DFT results

Measurements on SrFeO3 (Pm-3m) find an ordered moment of 2.7 μB (cubic perovskite, for Fe, spiral order, near-stoichiometric oxygen). According to hybrid DFT (HSE06), cubic perovskite SrFeO3 [Pm-3m] has a density of states within about 0.4 eV of the Fermi level of 0.079 states/eV per atom, a spin polarisation near the Fermi level of 98.79 % and a largest spin moment on one atom of 3.631 μB. According to PET-OMat-S (machine-learned potential), BaSiGe [P2/c] has an energy of formation of -0.4 eV per atom. At the DFT (LDA) level, the (11-20) facet of Ba$_{2}$AuP [R3m] (11.4 Å thick film) (remark: doubtful: it includes the strain energy of another functional's geometry) shows a surface energy of 0.4 J/m². At the hybrid DFT (HSE06) level, Mg substituting for Si (MgSi) in Co$_{3}$Si [P6$_{3}$/mmc] (1 out of 6) (remark: doubtful: the cells may be in different spin or electronic states, so their differences needn't come from the stated change) shows a density of states within about 0.4 eV of the Fermi level of 0.294 states/eV per atom. At the hybrid DFT (HSE06) level, ordered BaN$_{3}$Br$_{0.5}$Cl$_{0.5}$ [Pm] shows a volume of 20 Å³ per atom. At the DFT (r2SCAN) level, Y$_{5}$Ag [P4/mmm] shows an energy of formation of -0.1 eV per atom. At the DFT (r2SCAN) level, the (100) facet of VNiSi [Pnma] (8.9 Å thick film) (remark: doubtful: the cells may be in different spin or electronic states, so their differences needn't come from the stated change) shows a net moment of 0.4 μB per atom. According to DFT-PBEsol, Cl substituting for N in wurtzite InN [P63mc] (1 in 18) has a calculated gap between filled and empty levels of 0.000 eV.